Computed values

crystal & space group & theory & ΔHf [eV atom⁻¹] \\
\hline
Rb2EuBe2F8 & R-3m & PBE+U & -3.57 \\
Cu2GePAs & P4mm & PBE & 0.14 \\
ordered In0.875Al0.125As & P-42m & PET-OMat-S (machine-learned potential) & -0.26 \\
ordered Mg0.5Zn0.5S0.25Te0.75 & Pmm2 & r²SCAN & -0.89 \\